Computed values

compound	space group	case	theory	result
CuPt-type In0.5Al0.5P	-	(11-20)-oriented surface, 8.0 Å thick film	GGA-PBEsol	average nearest-neighbor distance 2.388 Å; slab thickness between the outermost nuclei 6.758 Å; minimum interatomic distance 2.333 Å
hexagonal Mg2PCl	P-6m2, hexagonal	(11-20)-oriented surface, 6.7 Å thick film	HSE06@PBE	calculated direct band gap 2.554 eV